rev-vdW-DF2 predicts that migration of the B atom from a deeper site toward the Si-terminated (111) surface of CoSi₂ (2.0 at./nm² of B, subsurface-to-surface migration between the most stable sites, starting depth up to 2.58 Å) (remark: not checked against measurements; the thin clean slab is slightly more stable with its upper planes slid; metastable, as a structure with a displaced host atom lies over 1 eV lower) has an overall barrier (without zero-point energy) of 0.37 eV, a zero-point correction to the barrier of -0.02 eV and a rate prefactor (300 °C) of 7.2e+12 s⁻¹.
HSE06-D3(BJ)//r²SCAN+rVV10 gives the ligand transfer F* + SiCl4 → Cl* + SiFCl3, which hands Cl to the added Al atom (originally bonded to 5 F; already with 2 Cl in place of as many F) on (01-12) face of α-AlF₃ after addition of one AlF₃ formula unit (simulation cell with a 1.92 nm² cross-section parallel to the surface) (remark: r2SCAN+rVV10 missed its lab check on barriers; a higher saddle may lie on the way; other bonds change too; the barrier may be largely the molecule's release from another site; the product has a lower form) an overall barrier (largest rise from any state to a later one, desorption included) of 1.24 eV.
HSE06-D3(BJ)//r²SCAN+rVV10 gives the reaction O-H* + HfCl4 → O-HfCl3* + HCl (first ligand exchange) on AlN(10-10), with one OH on each top Al and one H on each top N (0.93 nm² cell) (remark: r2SCAN+rVV10 missed its lab check on barriers; a lower path may exist; other bonds change too) an overall barrier (largest rise from any state to a later one, desorption included) of 1.30 eV.
r²SCAN+rVV10 on rescaled rev-vdW-DF2 geometries gives outward diffusion of H at the Ni-terminated δ-Ni2Si(100) surface (axes b < a < c, 1.9 H atoms/nm², from its most stable site 2.15 to 4.3 Å deep to that up to 2.15 Å deep) (remark: not checked against measurements) an overall barrier (without zero-point energy) of 0.30 eV.
HSE06-D3(BJ)//r²SCAN+rVV10 gives the reaction H(g) + Br* → HBr(g) (abstraction by a radical) at a surface Ge atom on Ge(001)-(2×1):Br (cell cross-section 2.56 nm² parallel to the surface) (remark: r2SCAN+rVV10 missed its lab check on barriers; no saddle was found) an overall barrier (largest rise from any state to a later one, desorption included) of 0.38 eV.
BEEF-vdW on rescaled rev-vdW-DF2 geometries gives outward diffusion of H at the Si-terminated tetragonal MoSi2(112) surface (1.2 H atoms/nm², from its most stable site 2.15 to 4.3 Å deep to that up to 2.15 Å deep) (remark: not checked against measurements) an overall barrier (without zero-point energy) of 0.07 eV.
rev-vdW-DF2 gives outward diffusion of H at the Ru/Si-terminated CsCl-type RuSi(110) surface (H adlayer at 9.6 at./nm² (7 at./cell), only the most weakly held atom starting below the surface, from its energetically preferred site within a depth of 2.15 Å to its preferred surface site) (remark: not checked against measurements) an overall barrier (without zero-point energy) of 0.05 eV, a zero-point correction to the barrier of -0.04 eV and a rate prefactor (300 °C) of 1e+13 s⁻¹.
rev-vdW-DF2//r²SCAN+rVV10 predicts that the etch step *WF2 + *F → WF3(g) (the W is an adatom, and takes F from the terrace) on W(110) with 3.5 F per nm² on its terrace (1.13 nm² cell) (remark: not checked against measurements; a higher saddle may lie on the way; a lower path may exist; the open-shell product is less sure) has an overall barrier (largest rise from any state to a later one, desorption included) of 5.50 eV.